At the HSE06 + spin-orbit coupling level, Ca3Te2S in P-3m1, trigonal shows an a-axis Seebeck coefficient αa (undoped, T = 900 K) of -110 μV/K.

According to r2SCAN meta-GGA, PtTiO4 in I41md, tetragonal has a root-mean-square displacement of Pt along one axis at 0 K of 0.024 Å, a root-mean-square displacement of Ti along one axis at 0 K of 0.041 Å and a root-mean-square displacement of O along one axis at 0 K of 0.052 Å.